Crystal & Space group & Case & Theory & Remark & Result \\
\hline
Rh$_2$TeO$_6$ & P4$_2$/mnm, tetragonal & electron transport & r2SCAN + spin-orbit coupling & The undoped crystal's own electrons and holes change the coefficient by 10 μV/K or more up to 10²⁰ per cm³ at 300 K, up to 10²⁰ at 600 K and up to 10²¹ at 900 K, and the second set's often at heavier doping and lower temperature too. Those values hang on the gap, and on giving electrons and holes the same relaxation time. r2SCAN usually makes a gap too narrow. HSE06 gives these bands a gap of 1.51 eV & Seebeck coefficient S at room temperature and doping concentration 1e+18 cm⁻³ -194 μV/K; Seebeck coefficient S at room temperature and doping concentration 1e+19 cm⁻³ -214 μV/K; Seebeck coefficient S at room temperature and doping concentration 1e+20 cm⁻³ -208 μV/K; Seebeck coefficient S at room temperature and doping concentration 1e+21 cm⁻³ -67 μV/K \\
Ag$_2$FeF$_5$ & Immm, orthorhombic & - & r2SCAN+U & - & magnetization M 0.0 μB per atom \\
CuGa$_2$AsS$_2$ & I-4m2, tetragonal & - & r²SCAN & - & E above hull 39 meV/atom; cohesive energy E$_c$ 3.65 eV per atom; density ρ 4.74 g/cc \\
YbGa$_5$ & I4/mmm, tetragonal & hole transport & r2SCAN + spin-orbit coupling & The undoped crystal's own electrons and holes change the coefficient by 10 μV/K or more up to 10²¹ per cm³ at 300 K, up to 10²¹ at 600 K and up to 10²¹ at 900 K, and the second set's often at heavier doping and lower temperature too. Those values, of which some even have their sign reversed, hang on the overlap, and on giving electrons and holes the same relaxation time. r2SCAN can close a real gap & Seebeck coefficient S at room temperature and doping concentration 1e+18 cm⁻³ -26 μV/K; Seebeck coefficient S at room temperature and doping concentration 1e+19 cm⁻³ -27 μV/K; Seebeck coefficient S at room temperature and doping concentration 1e+20 cm⁻³ -28 μV/K; Seebeck coefficient S at room temperature and doping concentration 1e+21 cm⁻³ -37 μV/K \\
MgMnF$_4$ & C2/c, monoclinic & - & r2SCAN+U and HSE06 & - & highest infrared-active longitudinal optical mode frequency 581 1/cm \\
Cd$_2$GeP$_4$ & Pnma, orthorhombic & for T = 600 K & r²SCAN & - & wavenumber below which modes carry 50% of the heat in a polycrystal with 100 nm grains 45 1/cm; wavenumber below which modes carry 90% of the heat in a polycrystal with 100 nm grains 148 1/cm \\
L10 NiPt & - & - & PBEsol & - & EPC constant λ for minority-spin electrons 0.42; minority-spin transport electron-phonon coupling constant 0.52 \\
LaBiO$_3$ & R-3, rhombohedral & - & r²SCAN & - & average phonon frequency of the La atoms 133 1/cm; average phonon frequency of the Bi atoms 105 1/cm; average phonon frequency of the O atoms 326 1/cm \\